Calculated properties

When Be2SiS4 (I-4) is calculated with HSE, the calculated smallest direct gap is 3.54 eV.
We ran r2SCAN+rVV10 on ZnSe2O5 (Pbcn) and found that its E_f is -1.06 eV/atom. Measurements on ZnSe2O5 (Pbcn) find a formation enthalpy of -888.3 kJ/mol (298 K, approximate, derived from dissolution enthalpy, acid solution calorimetry).
We ran r2SCANh on BaTaNbO6 (R3) and found that its magnetic moment per atom is 0.00 μ_B/atom.
We ran r2SCAN+rVV10 on defect chalcopyrite HgAl2Te4 and found that its V/N is 32.1 Å³/atom.
We ran Boltzmann equation in r2SCAN+rVV10 on AuAlTe2 (I-42d) (temperature: 300) and found that its mean phonon Γ/ω at 300 K (r2SCAN BTE) is 12.99 %.
When Al4Ti3SnTa2Nb2O24 (Pm) is calculated with r²SCAN, the E_f is -3.06 eV/atom.
When the (001) facet of K2Cu3Se3 (P4/nmm) is calculated with r2SCAN+rVV10, the work function is 1.69 eV.
We ran r²SCAN on cubic Li3Sb and found that its E_f is -0.73 eV/atom.
We ran r2SCAN+rVV10 on La4Ru2Cl (R-3m) and found that its volumetric mass density is 6.44 g/cm^3, its energy relative to competing phases is 41 meV per atom, its cohesive energy per atom is 5.27 eV/atom and its DOS at EF is 0.37 per eV per atom.
We ran Meep, on r2SCAN with the gap of HSE06 on SnWO4 (Pnna) (gap: HSE06, wavelength: 365, period: 100, width: 30, height: 150) and found that its ER of the wire-grid polarizer (WGP) at 365 nm is 8.2 dB and its pass-axis transmittance of the wire grid at 365 nm is 83 %.
When YNb3O6 (P6322) is calculated with G0W0 with spin-orbit coupling, the calculated E_gap is 2.18 eV.
When MnNbO4 (P-1) is calculated with r2SCAN+U with the gap of HSE06, with independent particles, the imaginary part of the film's refractive index at 193 nm is 1.43 and the film n at 193 nm is 2.52.